DFT results

crystal, space group, system, theory, remark, result
hexagonal La3ZnGaSe7 (lanthanum zinc gallium selenide), P63, Li on the Zn site (LiZn), r2SCAN+rVV10 with HSE06 band edges, -, E(0/1-) - E_VBM 0.03 eV; E_CBM - E(0/1-) 2.42 eV
orthorhombic Ga2Te5 (gallium telluride), Cmc21, "F on the Te site (FTe), site 4a: 0 0.14 0.57", r2SCAN+rVV10 with HSE06 band edges, -, E(1+/1-) - E_VBM 0.73 eV; E_CBM - E(1+/1-) 0.51 eV
tetragonal TmOI, P4/nmm, vacant I site (VI), HSE06, 4f levels left out, E(1+/0) - E_VBM 3.41 eV; E_CBM - E(1+/0) 0.87 eV; E(0/1-) - E_VBM 3.98 eV; E_CBM - E(0/1-) 0.29 eV
γ-Y2Si2O7, P21/c, Zr on Y's site, HSE06, -, E(1+/0) - E_VBM 5.23 eV; E_CBM - E(1+/0) 1.50 eV; E(0/1-) - E_VBM 6.55 eV; E_CBM - E(0/1-) 0.18 eV